DFT results

CuCaF5 [C2/c], Na substituting for Ca, 1 out of 4; DFT-PBEsol (remark: not the ground state); density of states within about 0.4 eV of the Fermi level: 0.328 states/eV per atom; spin polarisation near the Fermi level: 45.45 %; net spin moment of the cell: 2.935 μB; largest spin moment on one atom: 0.453 μB
CrS2 [Pa-3]; DFT (LDA); density of states within about 0.4 eV of the Fermi level: 0.372 states/eV per atom; spin polarisation near the Fermi level: -64.50 %; largest spin moment on one atom: 2.335 μB
Ca3CuIn3Si2 [P31m], neutral Si vacancy, 27-atom cell; DFT-HSE06; density of states within about 0.4 eV of the Fermi level: 0.233 states/eV per atom
Ag4Sr2SbAs3 [P-4m2], neutral Sb self-interstitial, 30-atom host supercell; HISS; density of states within about 0.4 eV of the Fermi level: 0.180 states/eV per atom
AuNiPdMn [I-4m2], Pt substituting for Ni, 1 out of 8; r²SCAN+rVV10 (remark: doubtful); density of states within about 0.4 eV of the Fermi level: 0.649 states/eV per atom; spin polarisation near the Fermi level: -8.53 %; net spin moment of the cell: 0.958 μB; largest spin moment on one atom: 4.189 μB
NiCo3Fe4 [Pmmm], neutral antisite Co on the Ni sublattice, 32-atom host supercell; N12; density of states within about 0.4 eV of the Fermi level: 1.068 states/eV per atom; spin polarisation near the Fermi level: -74.33 %; net spin moment of the cell: 66.21 μB; largest spin moment on one atom: 2.682 μB
In3BN4 [P-43m], Be substituting for B, 1 in 8; DFT-PBEsol; density of states within about 0.4 eV of the Fermi level: 0.251 states/eV per atom
A15 V3Sb, As substituting for Sb, 1 out of 8; DFT-HSE06; density of states within about 0.4 eV of the Fermi level: 0.352 states/eV per atom
BiSn2Au3 [P21/m]; DFT-PBEsol; density of states within about 0.4 eV of the Fermi level: 0.418 states/eV per atom; shear modulus (Hill average): 9.69 GPa; Young's modulus (Hill average): 28.00 GPa; Poisson's ratio (Hill average): 0.444; longitudinal speed of sound in a polycrystal: 2.794 km/s; transverse speed of sound in a polycrystal: 0.886 km/s
ZnCo2B [P21/m]; DFT-HSE06; density of states within about 0.4 eV of the Fermi level: 0.355 states/eV per atom
Zn4Pt5Zr [P4/mmm]; GAM; density of states within about 0.4 eV of the Fermi level: 0.358 states/eV per atom
Ba2InReO6 [Fm-3m], Tl substituting for In, 1 in 4; r²SCAN+D3(BJ); density of states within about 0.4 eV of the Fermi level: 0.151 states/eV per atom; spin polarisation near the Fermi level: 79.18 %; net spin moment of the cell: 6 μB; largest spin moment on one atom: 1.684 μB
Al4Mo2NbTi3 [P1]; MS-B86bl; density of states within about 0.4 eV of the Fermi level: 0.734 states/eV per atom
Sc7Ge2Te2 [Imm2]; DFT (LDA); density of states within about 0.4 eV of the Fermi level: 1.055 states/eV per atom
Al8C3N4 [R-3m], H substituting for N (site 2 of 2), 1 out of 12; DFT-PBEsol; density of states within about 0.4 eV of the Fermi level: 0.109 states/eV per atom
Zn3Au5PdMg3 [Imm2]; DFT-HSE06; density of states within about 0.4 eV of the Fermi level: 0.230 states/eV per atom
Ag2K [P63/mmc], La substituting for K, 1 out of 12; DFT-HSE06; density of states within about 0.4 eV of the Fermi level: 0.299 states/eV per atom
Zn4Pt2Rh [I4/mmm], neutral N interstitial defect, 28-atom host supercell; DFT-r2SCAN; density of states within about 0.4 eV of the Fermi level: 0.288 states/eV per atom
alpha-Pt2Si; vdW-DF-C09; density of states within about 0.4 eV of the Fermi level: 0.284 states/eV per atom
BiRh6Mg5 [Cmmm]; DFT-HSE06; density of states within about 0.4 eV of the Fermi level: 0.284 states/eV per atom
Pd3ScCa2As4 [P-4m2], neutral Pd monovacancy (8-fold site), 40-atom host supercell; r²SCAN+SOC; density of states within about 0.4 eV of the Fermi level: 0.385 states/eV per atom
Ga3PtY4 [P1]; r²SCAN+SOC; density of states within about 0.4 eV of the Fermi level: 0.684 states/eV per atom
Zn3PdPt2Zr3 [P31m], Al substituting for Zn, 1 out of 9; TM; density of states within about 0.4 eV of the Fermi level: 0.630 states/eV per atom
Nb3B2 [P4/mbm], Mn substituting for Nb (12-fold site), 8.33% Mn doping; DFT (LDA); density of states within about 0.4 eV of the Fermi level: 0.375 states/eV per atom